| Crystal | Space group | Theory | Remark | Threshold energy for direct absorption of 1 per micrometer [eV] | Calculated onset–gap separation (E_onset − E_gap) [eV] | Threshold energy for direct absorption of 10 per micrometer [eV] | 589 nm absorption coefficient due to k-conserving transitions [per μm] | η_max of an ideal 0.5 μm thick solar cell (direct transitions only) [%] |
|---|---|---|---|---|---|---|---|---|
| tetragonal SrTa₂O₆ (strontium metatantalate) | P4/mmm, no. 123 | r2SCAN shifted to the HSE06 gap | - | 4.31 | 0.67 | 4.93 | 0.00 | 0.0 |
| ZnFe2(AsO4)2(OH)2 | P21/c | r2SCAN+U shifted to the HSE06 gap | - | 4.19 | 0.04 | 4.29 | 0.00 | 0.0 |
| rhombohedral CsCeIn₂I₆ | R3, no. 146 | r2SCAN+U shifted to the HSE06 gap | - | 3.28 | 0.42 | 4.42 | 0.00 | 1.4 |
| monoclinic CsFeInCl₆ | C2, no. 5 | r2SCAN+U+rVV10 shifted to the HSE06 gap | - | 3.57 | 0.03 | 5.30 | 0.00 | 0.5 |
| tetragonal Ba₂CrO₃Cl | P4/nmm, no. 129 | r2SCAN+U shifted to the HSE06 gap | - | 3.38 | 0.03 | 3.91 | 0.00 | 1.8 |
| monoclinic RbKGeSe₂S | C2/m, no. 12 | r2SCAN+rVV10 shifted to the HSE06 gap | - | 3.21 | 0.45 | 3.80 | 0.00 | 2.6 |
| tetragonal FeSc(AsO₄)₂ | I4̄m2, no. 119 | r2SCAN+U shifted to the HSE06 gap | - | 4.00 | 0.14 | 4.13 | 0.00 | 0.0 |
| monoclinic Cu₂ZnTeO₆ | C2/c, no. 15 | r2SCAN shifted to the HSE06 gap | - | 3.20 | 0.04 | 3.25 | 0.00 | 2.8 |
| rhombohedral K₃AsO₃S | R3c, no. 161 | r2SCAN shifted to the HSE06 gap | - | 5.00 | 0.25 | 5.75 | 0.00 | 0.0 |
| orthorhombic NaCaF₃ | Pnma, no. 62 | r2SCAN shifted to the HSE06 gap | - | 8.81 | 0.06 | 9.33 | 0.00 | 0.0 |
| Cs3NdTm2Se6 | C2/m | r2SCAN+rVV10 shifted to the HSE06 gap | 4f levels left out | 3.28 | 0.71 | 3.38 | 0.00 | 2.0 |
| BaBiO(BO3) | Pnma | r2SCAN shifted to the HSE06 gap | - | 5.23 | 0.23 | 5.46 | 0.00 | 0.0 |